## cubic Y2O3 in Ia-3, Hf on Y's site next to N on O's site
r2SCAN meta-GGA results
remark: Hf_Y–N_O(+5) may not be converged
binding energy Eb for (Hf_Y–N_O)^5+ from Hf_Y^+ + N_O^4+ (energy cost of separating the pair): -0.91 eV

## ferroelectric orthorhombic HfO2, (110)-oriented surface, outermost layer 2 O, subsurface O
r2SCAN meta-GGA results
outward displacement of the outermost O atoms relative to the slab centre: -0.03 angstrom

## tetragonal CuIn2PS2 in No. 119, Cu vacancy
r2SCAN with HSE06 band edges results
acceptor ionization energy (0/-): 0.05 eV
(0/-) CTL below the CBM: 0.93 eV

## orthorhombic YNiC2 in No. 38, (111)-oriented surface, outermost layer C, subsurface C and Y
r2SCAN meta-GGA results
work function Φ: 3.34 eV

## monoclinic YAg3P2S8 in No. 15, (110)-oriented surface, outermost layer AgS, subsurface Ag and S
r2SCAN meta-GGA results
tensile surface stress τ averaged over in-plane directions: -0.2 N/m

## orthorhombic Cu2CdSiTe2Se2 in No. 42, H interstitial
r2SCAN+rVV10 with HSE06 band edges results
(+/-) CTL above the VBM: 0.51 eV
(+/-) CTL below the CBM: 0.68 eV

## Mg3(BO3)2 in Pnnm
r2SCAN with HSE06 band edges results
remark: only lower bounds
n-type doping limit below the CBM: 1.56 eV

## monoclinic Pd(NO3)2 in No. 14, (100)-oriented surface, outermost layer a half layer of O, subsurface O
r2SCAN+rVV10 results
surface energy: 0.20 J/m2